Computed values

When rhombohedral MgCd2Zn2O5 [R3m] is calculated with PET-MAD-S 1.6 (machine-learned potential), the bulk modulus B is 121 GPa.
We ran PBEsol on FeIr2Cd3 [P4/mmm] (remark: not the ground state) and found that its bulk modulus B is 158 GPa.
When LaAu2In2 [I4/mmm] is calculated with PET-OMat-S (machine-learned potential), the bulk modulus B is 76 GPa.
We ran MACE-MPA-0 (machine-learned potential) on orthorhombic TiW2Co [Imm2] and found that its bulk modulus B is 224 GPa.